- Li3SrPd [I4mm], (001)-oriented surface: r²SCAN surface energy 0.37 J/m²
- TaMnIr2 [P4/mmm], (101)-oriented surface: r²SCAN surface energy 2.64 J/m²